Simulation summary

formula  case  functional  remark  result
a shorted capacitor of polar (Pca21) Hf0.5Zr0.5O2 (001) between CoSi2(110) electrodes  8 cation planes thick, ordered alloy, fluorite-type CoSi2 strained to fit the film, abrupt single-domain model, polarization counted from cubic fluorite  HSE06 band edges on the r2SCAN+rVV10 line-up  this method missed its lab check  Φ<sub>n</sub> (P pointing away from the interface) 2.08 eV; E<sub>C</sub> − E<sub>F</sub> at the interface that the polarisation points towards 2.18 eV; hole Schottky barrier height with polarization pointing away from the interface 3.73 eV; hole barrier Φ<sub>h</sub> at the interface with positive bound polarization charge 3.63 eV
metal-ferroelectric-metal stack of (001)-oriented P4mm BaTiO<sub>3</sub> and Pt(001) electrodes at zero bias  17 cation planes thick, ending in BaO, at -3% biaxial strain, fcc Pt strained to fit the film, single domain  HSE06 band edges on the r2SCAN+rVV10 line-up  this method missed its lab check; an interface reacted  Φ<sub>n</sub> (P pointing away from the interface) 0.92 eV; E<sub>C</sub> − E<sub>F</sub> at the interface that the polarisation points towards 1.22 eV; hole Schottky barrier height with polarization pointing away from the interface 2.53 eV; hole barrier Φ<sub>h</sub> at the interface with positive bound polarization charge 2.23 eV
a shorted capacitor of polar (Pca21) Hf0.5Zr0.5O2 (001) between Ta-ended TaN(111) electrodes  8 cation planes thick, ordered alloy, rock-salt TaN strained to fit the film, abrupt single-domain model, polarization counted from cubic fluorite  LDA on r2SCAN+rVV10 geometries  the same calculation in HSE06 missed its lab check; an electrode reconstructed  Φ<sub>n</sub> (P pointing away from the interface) 0.86 eV; E<sub>C</sub> − E<sub>F</sub> at the interface that the polarisation points towards 1.43 eV; hole Schottky barrier height with polarization pointing away from the interface 3.15 eV; hole barrier Φ<sub>h</sub> at the interface with positive bound polarization charge 2.58 eV
(111)-oriented polar orthorhombic Hf<sub>0.5</sub>Zr<sub>0.5</sub>O<sub>2</sub> (space group Pca2_1) between short-circuited (0001)-oriented ruthenium electrodes  film thickness 6 cation planes, ordered cation arrangement, misfit strain taken up by hcp Ru, sharp interfaces, no domain walls, P measured from cubic fluorite, F-rich upper interface (+1/2 per outermost cation), P toward the upper interface  PBEsol on r2SCAN+rVV10 geometries  the same calculation in HSE06 missed its lab check  Φ<sub>n</sub> (P pointing away from the interface) 1.61 eV; E<sub>C</sub> − E<sub>F</sub> at the interface that the polarisation points towards 1.84 eV; hole Schottky barrier height with polarization pointing away from the interface 2.46 eV; hole barrier Φ<sub>h</sub> at the interface with positive bound polarization charge 2.23 eV
a shorted capacitor of tetragonal (P4mm) PbTiO3 (001) between RuO2-ended SrRuO3(001) electrodes  17 cation planes thick, ending in PbO, at -1% biaxial strain, cubic perovskite SrRuO3 strained to fit the film, abrupt single-domain model  spin-polarized r2SCAN+rVV10 on geometries relaxed without spin  the same calculation in HSE06 missed its lab check; sensitive to spin; carriers spilled into the film in r2SCAN+rVV10, so barriers and fields reflect a pinned band edge, not the interface  Φ<sub>n</sub> (P pointing away from the interface) 1.32 eV; E<sub>C</sub> − E<sub>F</sub> at the interface that the polarisation points towards -0.09 eV; hole Schottky barrier height with polarization pointing away from the interface 0.68 eV; hole barrier Φ<sub>h</sub> at the interface with positive bound polarization charge 2.09 eV
(001)-oriented polar orthorhombic Hf<sub>0.5</sub>Zr<sub>0.5</sub>O<sub>2</sub> (space group Pca2_1) between short-circuited (110)-oriented tungsten electrodes  8 cation planes thick, ordered alloy, bcc W strained to fit the film, abrupt single-domain model, polarization counted from cubic fluorite, with 1/2 O removed and 1/2 N added for each outermost cation at its top interface, polarized toward the top interface  HSE06 band edges on the r2SCAN+rVV10 line-up  this method missed its lab check  Φ<sub>n</sub> (P pointing away from the interface) 1.93 eV; E<sub>C</sub> − E<sub>F</sub> at the interface that the polarisation points towards 1.65 eV; hole Schottky barrier height with polarization pointing away from the interface 3.84 eV; hole barrier Φ<sub>h</sub> at the interface with positive bound polarization charge 4.13 eV
shorted MIM capacitor with a wurtzite Al<sub>0.67</sub>Sc<sub>0.33</sub>N(0001) dielectric and Rh(110) electrodes  single-domain film of 8 cation layers, minority cations ordered in zigzag chains, sharp interfaces, fcc Rh electrodes strained to the film lattice  HSE06 band edges on the r2SCAN+rVV10 line-up  this method missed its lab check; the electrode is strained by up to 5.0%  Φ<sub>n</sub> (P pointing away from the interface) 2.27 eV; E<sub>C</sub> − E<sub>F</sub> at the interface that the polarisation points towards 1.33 eV; hole Schottky barrier height with polarization pointing away from the interface 1.69 eV; hole barrier Φ<sub>h</sub> at the interface with positive bound polarization charge 2.63 eV
SrRuO<sub>3</sub>/t-BaTiO<sub>3</sub> (P4mm)/SrRuO<sub>3</sub> (001) junction with SrO-terminated electrodes at zero bias (short circuit)  17 cation planes thick, ending in TiO2, cubic perovskite SrRuO3 strained to fit the film, abrupt single-domain model, with Hf in place of all the outermost cations at its top interface, polarized away from the top interface  spin-polarized r2SCAN+rVV10 on geometries relaxed without spin  the same calculation in HSE06 missed its lab check  Φ<sub>n</sub> (P pointing away from the interface) 0.98 eV; E<sub>C</sub> − E<sub>F</sub> at the interface that the polarisation points towards 0.29 eV; hole Schottky barrier height with polarization pointing away from the interface 1.23 eV; hole barrier Φ<sub>h</sub> at the interface with positive bound polarization charge 1.92 eV
zero-bias (short-circuit) capacitor with Mo(110) contacts on both sides of a P21/c ZrO<sub>2</sub>(001) layer  8 cation planes thick, clamped to the polar phase's lattice, twofold axis a along the polar phase's long axis, bcc Mo strained to fit the film, abrupt single-domain model  r2SCAN+rVV10  the same calculation in HSE06 missed its lab check  conduction band offset from the electrode Fermi level, mean of both interfaces 0.94 eV; hole barrier height averaged over both interfaces 3.25 eV
shorted MIM capacitor with a wurtzite Al<sub>0.67</sub>Sc<sub>0.33</sub>N(0001) dielectric and Pt(111) electrodes  8 cation planes thick, ordered alloy with zigzag chains of the rarer cation, fcc Pt strained to fit the film, abrupt single-domain model, with Al in place of all the outermost cations at its top interface, polarized toward the top interface  r2SCAN+rVV10  the same calculation in HSE06 missed its lab check  Φ<sub>n</sub> (P pointing away from the interface) 1.74 eV; E<sub>C</sub> − E<sub>F</sub> at the interface that the polarisation points towards 1.92 eV; hole Schottky barrier height with polarization pointing away from the interface 1.50 eV; hole barrier Φ<sub>h</sub> at the interface with positive bound polarization charge 1.32 eV
SrRuO<sub>3</sub>/t-KNbO<sub>3</sub> (P4mm)/SrRuO<sub>3</sub> (001) junction with SrO-terminated electrodes at zero bias (short circuit)  film: 17 cation layers, termination: NbO<sub>2</sub>, electrodes: SrRuO<sub>3</sub> (cubic perovskite) strained to the film, model: abrupt single-domain  PBEsol with a finer k-mesh on r2SCAN+rVV10 geometries  the same calculation in HSE06 missed its lab check; carriers spilled into the film in r2SCAN+rVV10, so barriers and fields reflect a pinned band edge, not the interface  Φ<sub>n</sub> (P pointing away from the interface) 0.12 eV; E<sub>C</sub> − E<sub>F</sub> at the interface that the polarisation points towards -0.41 eV; hole Schottky barrier height with polarization pointing away from the interface 1.43 eV; hole barrier Φ<sub>h</sub> at the interface with positive bound polarization charge 1.95 eV
metal-ferroelectric-metal stack of (001)-oriented P4mm PbZr<sub>0.5</sub>Ti<sub>0.5</sub>O<sub>3</sub> and Pt(001) electrodes at zero bias  17 cation planes thick, ending in PbO, ordered alloy, fcc Pt strained to fit the film, abrupt single-domain model  LDA on r2SCAN+rVV10 geometries  the same calculation in HSE06 missed its lab check  Φ<sub>n</sub> (P pointing away from the interface) 1.61 eV; E<sub>C</sub> − E<sub>F</sub> at the interface that the polarisation points towards 1.15 eV; hole Schottky barrier height with polarization pointing away from the interface 0.73 eV; hole barrier Φ<sub>h</sub> at the interface with positive bound polarization charge 1.19 eV
short-circuited WN(0001)/Pca2_1-HfO<sub>2</sub>(001)/WN(0001) heterostructure with each electrode terminated by its N plane  8 cation layers thick, NiAs-type WN strained to match the film, abrupt interfaces, single domain, polarization referenced to cubic fluorite  PBEsol with a finer k-mesh on r2SCAN+rVV10 geometries  the same calculation in HSE06 missed its lab check; the electrode is strained by up to 6.7%; an electrode reconstructed  Φ<sub>n</sub> (P pointing away from the interface) 1.71 eV; E<sub>C</sub> − E<sub>F</sub> at the interface that the polarisation points towards 4.05 eV; hole Schottky barrier height with polarization pointing away from the interface 2.80 eV; hole barrier Φ<sub>h</sub> at the interface with positive bound polarization charge 0.46 eV
a shorted capacitor of tetragonal (P4mm) PbZr0.5Ti0.5O3 (001) between SrO-ended SrRuO3(001) electrodes  17 cation planes thick, ending in (Zr,Ti)O2, ordered alloy, cubic perovskite SrRuO3 strained to fit the film, abrupt single-domain model  PBEsol on r2SCAN+rVV10 geometries  the same calculation in HSE06 missed its lab check; sensitive to spin; a band edge is near the Fermi level in r2SCAN+rVV10, so carriers may spill into the film  Φ<sub>n</sub> (P pointing away from the interface) 1.81 eV; E<sub>C</sub> − E<sub>F</sub> at the interface that the polarisation points towards -0.02 eV; hole Schottky barrier height with polarization pointing away from the interface 0.62 eV; hole barrier Φ<sub>h</sub> at the interface with positive bound polarization charge 2.45 eV
short-circuited WN(0001)/AlN(0001)/WN(0001) capacitor with a wurtzite film and N-terminated electrodes  8 cation layers thick, NiAs-type WN strained to match the film, abrupt interfaces, single domain  spin-polarized r2SCAN+rVV10 on geometries relaxed without spin  the same calculation in HSE06 missed its lab check; an electrode reconstructed; sensitive to spin  Φ<sub>n</sub> (P pointing away from the interface) 3.88 eV; E<sub>C</sub> − E<sub>F</sub> at the interface that the polarisation points towards 4.13 eV; hole Schottky barrier height with polarization pointing away from the interface 1.05 eV; hole barrier Φ<sub>h</sub> at the interface with positive bound polarization charge 0.80 eV
short-circuited TiB<sub>2</sub>(0001)/GaN(0001)/TiB<sub>2</sub>(0001) capacitor with a wurtzite film and B-terminated electrodes  8 cation layers thick, AlB<sub>2</sub>-type TiB<sub>2</sub> strained to match the film, abrupt interfaces, single domain  HSE06 band edges on the r2SCAN+rVV10 line-up  this method missed its lab check; the electrode is strained by up to 5.2%; carriers spilled into the film in r2SCAN+rVV10, so barriers and fields reflect a pinned band edge, not the interface; in GaN, electron barriers came out too high and hole barriers too low  Φ<sub>n</sub> (P pointing away from the interface) 0.28 eV; E<sub>C</sub> − E<sub>F</sub> at the interface that the polarisation points towards 1.73 eV; hole Schottky barrier height with polarization pointing away from the interface 2.94 eV; hole barrier Φ<sub>h</sub> at the interface with positive bound polarization charge 1.49 eV
short-circuited TiC(111)/GaN(0001)/TiC(111) capacitor with a wurtzite film and C-terminated electrodes  8 cation layers thick, rock-salt TiC strained to match the film, single domain  LDA on r2SCAN+rVV10 geometries  the same calculation in HSE06 missed its lab check; an interface reacted; a band edge is near the Fermi level in r2SCAN+rVV10, so carriers may spill into the film; in GaN, electron barriers came out too high and hole barriers too low  Φ<sub>n</sub> (P pointing away from the interface) 0.16 eV; E<sub>C</sub> − E<sub>F</sub> at the interface that the polarisation points towards 1.66 eV; hole Schottky barrier height with polarization pointing away from the interface 1.77 eV; hole barrier Φ<sub>h</sub> at the interface with positive bound polarization charge 0.27 eV
short-circuited WN(0001)/Al<sub>0.67</sub>Sc<sub>0.33</sub>N(0001)/WN(0001) capacitor with a wurtzite film and N-terminated electrodes  single-domain ordered alloy film of 8 cation planes, less abundant cation in zigzag chains, atomically sharp contacts to NiAs-type WN strained to the film  LDA on r2SCAN+rVV10 geometries  the same calculation in HSE06 missed its lab check; an electrode reconstructed; a band edge is near the Fermi level in r2SCAN+rVV10, so carriers may spill into the film  Φ<sub>n</sub> (P pointing away from the interface) 2.22 eV; E<sub>C</sub> − E<sub>F</sub> at the interface that the polarisation points towards 2.57 eV; hole Schottky barrier height with polarization pointing away from the interface 0.59 eV; hole barrier Φ<sub>h</sub> at the interface with positive bound polarization charge 0.23 eV
a shorted capacitor of polar (Pca21) Hf0.5Zr0.5O2 (001) between Mo(110) electrodes  10 cation planes thick, ordered alloy, bcc Mo strained to fit the film, abrupt single-domain model, polarization counted from cubic fluorite  RPBE on r2SCAN+rVV10 geometries  the same calculation in HSE06 missed its lab check  Φ<sub>n</sub> (P pointing away from the interface) 1.45 eV; E<sub>C</sub> − E<sub>F</sub> at the interface that the polarisation points towards 1.27 eV; hole Schottky barrier height with polarization pointing away from the interface 2.69 eV; hole barrier Φ<sub>h</sub> at the interface with positive bound polarization charge 2.87 eV
a shorted capacitor of polar (Pca21) Hf0.5Zr0.5O2 (111) between Pd(111) electrodes  6 cation planes thick, ordered alloy, fcc Pd strained to fit the film, abrupt single-domain model, polarization counted from cubic fluorite  HSE06 band edges on the r2SCAN+rVV10 line-up  this method missed its lab check  Φ<sub>n</sub> (P pointing away from the interface) 2.78 eV; E<sub>C</sub> − E<sub>F</sub> at the interface that the polarisation points towards 2.60 eV; hole Schottky barrier height with polarization pointing away from the interface 2.97 eV; hole barrier Φ<sub>h</sub> at the interface with positive bound polarization charge 3.15 eV
Pt(111)/Pca2_1-ZrO<sub>2</sub>(111)/Pt(111) junction in short circuit  film: 6 cation layers, single domain, electrodes: FCC Pt strained to film, interfaces: abrupt, polarization reference: cubic fluorite  TASK on r2SCAN+rVV10 geometries  the same calculation in HSE06 missed its lab check  Φ<sub>n</sub> (P pointing away from the interface) 2.70 eV; E<sub>C</sub> − E<sub>F</sub> at the interface that the polarisation points towards 2.60 eV; hole Schottky barrier height with polarization pointing away from the interface 2.38 eV; hole barrier Φ<sub>h</sub> at the interface with positive bound polarization charge 2.49 eV
a shorted capacitor of wurtzite GaN (0001) between Ru(0001) electrodes  8 cation planes thick, hcp Ru strained to fit the film, abrupt single-domain model  self-consistent HSE06 on r2SCAN+rVV10 geometries  the same calculation in HSE06 missed its lab check; in GaN, electron barriers came out too high and hole barriers too low; a hybrid is unreliable in the metal  Φ<sub>n</sub> (P pointing away from the interface) 1.53 eV; E<sub>C</sub> − E<sub>F</sub> at the interface that the polarisation points towards 2.05 eV; hole Schottky barrier height with polarization pointing away from the interface 1.71 eV; hole barrier Φ<sub>h</sub> at the interface with positive bound polarization charge 1.19 eV
short-circuited ZrB<sub>2</sub>(0001)/AlN(0001)/ZrB<sub>2</sub>(0001) capacitor with a wurtzite film and Zr-terminated electrodes  8 cation layers thick, AlB<sub>2</sub>-type ZrB<sub>2</sub> strained to match the film, abrupt interfaces, single domain  HSE06 band edges on the r2SCAN+rVV10 line-up  this method missed its lab check  Φ<sub>n</sub> (P pointing away from the interface) 0.79 eV; E<sub>C</sub> − E<sub>F</sub> at the interface that the polarisation points towards 2.93 eV; hole Schottky barrier height with polarization pointing away from the interface 4.94 eV; hole barrier Φ<sub>h</sub> at the interface with positive bound polarization charge 2.80 eV
shorted metal-insulator-metal capacitor with NiAl(110) electrodes and a wurtzite GaN(0001) dielectric  8 cation layers thick, CsCl-type NiAl strained to match the film, abrupt interfaces, single domain  PBEsol with a finer k-mesh on r2SCAN+rVV10 geometries  the same calculation in HSE06 missed its lab check; a band edge is near the Fermi level in r2SCAN+rVV10, so carriers may spill into the film; in GaN, electron barriers came out too high and hole barriers too low  Φ<sub>n</sub> (P pointing away from the interface) 0.16 eV; E<sub>C</sub> − E<sub>F</sub> at the interface that the polarisation points towards 0.88 eV; hole Schottky barrier height with polarization pointing away from the interface 1.75 eV; hole barrier Φ<sub>h</sub> at the interface with positive bound polarization charge 1.02 eV
short-circuited MoN(0001)/Pca2_1-HfO<sub>2</sub>(111)/MoN(0001) heterostructure with each electrode terminated by its Mo plane  6 cation layers thick, NiAs-type MoN strained to match the film, abrupt interfaces, single domain, polarization referenced to cubic fluorite  PBEsol on r2SCAN+rVV10 geometries  the same calculation in HSE06 missed its lab check; the electrode is strained by up to 5.9%  Φ<sub>n</sub> (P pointing away from the interface) 1.44 eV; E<sub>C</sub> − E<sub>F</sub> at the interface that the polarisation points towards 1.34 eV; hole Schottky barrier height with polarization pointing away from the interface 2.92 eV; hole barrier Φ<sub>h</sub> at the interface with positive bound polarization charge 3.02 eV
a shorted capacitor of wurtzite Al0.67Sc0.33N (0001) between Au(111) electrodes  8 cation planes thick, ordered alloy with zigzag chains of the rarer cation, fcc Au strained to fit the film, abrupt single-domain model  HSE06 band edges on the r2SCAN+rVV10 line-up  this method missed its lab check; an electrode reconstructed  Φ<sub>n</sub> (P pointing away from the interface) 2.48 eV; E<sub>C</sub> − E<sub>F</sub> at the interface that the polarisation points towards 1.76 eV; hole Schottky barrier height with polarization pointing away from the interface 1.50 eV; hole barrier Φ<sub>h</sub> at the interface with positive bound polarization charge 2.23 eV
(001)-oriented polar orthorhombic Hf<sub>0.5</sub>Zr<sub>0.5</sub>O<sub>2</sub> (space group Pca2_1) between short-circuited (110)-oriented rhodium electrodes  ferroelectric: ordered alloy, 8 cation layers, single domain, electrodes: FCC Rh strained to the ferroelectric, interfaces: abrupt, polarization reference: cubic fluorite  PBEsol with a finer k-mesh on r2SCAN+rVV10 geometries  the same calculation in HSE06 missed its lab check  Φ<sub>n</sub> (P pointing away from the interface) 2.05 eV; E<sub>C</sub> − E<sub>F</sub> at the interface that the polarisation points towards 2.16 eV; hole Schottky barrier height with polarization pointing away from the interface 1.98 eV; hole barrier Φ<sub>h</sub> at the interface with positive bound polarization charge 1.87 eV
shorted MIM capacitor with a wurtzite AlN(0001) dielectric and Al(111) electrodes  film thickness 6 cation planes, face-centered cubic aluminum strained in-plane to match the film, atomically sharp interfaces, single-domain state  PBEsol with a finer k-mesh on r2SCAN+rVV10 geometries  the same calculation in HSE06 missed its lab check; the film is so thin that its interfaces distort its middle; an electrode reconstructed  Φ<sub>n</sub> (P pointing away from the interface) 1.84 eV; E<sub>C</sub> − E<sub>F</sub> at the interface that the polarisation points towards 1.93 eV; hole Schottky barrier height with polarization pointing away from the interface 2.38 eV; hole barrier Φ<sub>h</sub> at the interface with positive bound polarization charge 2.29 eV
metal-ferroelectric-metal stack of (001)-oriented P4mm BaTiO<sub>3</sub> and Rh(001) electrodes at zero bias  17 cation planes thick, ending in BaO, fcc Rh strained to fit the film, abrupt single-domain model  RPBE on r2SCAN+rVV10 geometries  the same calculation in HSE06 missed its lab check; a band edge may be pinned at the Fermi level  Φ<sub>n</sub> (P pointing away from the interface) 0.28 eV; E<sub>C</sub> − E<sub>F</sub> at the interface that the polarisation points towards 0.62 eV; hole Schottky barrier height with polarization pointing away from the interface 1.64 eV; hole barrier Φ<sub>h</sub> at the interface with positive bound polarization charge 1.30 eV
a shorted capacitor of tetragonal (P4mm) KNbO3 (001) between TiC(001) electrodes  17 cation planes thick, ending in KO, rock-salt TiC strained to fit the film, abrupt single-domain model  HSE06 band edges on the r2SCAN+rVV10 line-up  this method missed its lab check; the electrode is strained by up to 8.1%; sensitive to the k-mesh; carriers spilled into the film in r2SCAN+rVV10, so barriers and fields reflect a pinned band edge, not the interface  Φ<sub>n</sub> (P pointing away from the interface) 0.47 eV; E<sub>C</sub> − E<sub>F</sub> at the interface that the polarisation points towards -0.28 eV; hole Schottky barrier height with polarization pointing away from the interface 2.43 eV; hole barrier Φ<sub>h</sub> at the interface with positive bound polarization charge 3.18 eV
zero-bias (short-circuit) capacitor with Mo(110) contacts on both sides of a P21/c HfO<sub>2</sub>(001) layer  8 cation planes thick, clamped to the polar phase's lattice, twofold axis a along the polar phase's long axis, bcc Mo strained to fit the film, abrupt single-domain model  r2SCAN+rVV10  the same calculation in HSE06 missed its lab check  conduction band offset from the electrode Fermi level, mean of both interfaces 1.34 eV; hole barrier height averaged over both interfaces 3.28 eV
shorted MIM capacitor with a wurtzite Al<sub>0.67</sub>Sc<sub>0.33</sub>N(0001) dielectric and W(110) electrodes  8 cation layers thick, ordered alloy with zigzag minority-cation chains, bcc W strained to match the film, abrupt interfaces, single domain  TASK on r2SCAN+rVV10 geometries  the same calculation in HSE06 missed its lab check  Φ<sub>n</sub> (P pointing away from the interface) 1.32 eV; E<sub>C</sub> − E<sub>F</sub> at the interface that the polarisation points towards 1.87 eV; hole Schottky barrier height with polarization pointing away from the interface 2.67 eV; hole barrier Φ<sub>h</sub> at the interface with positive bound polarization charge 2.12 eV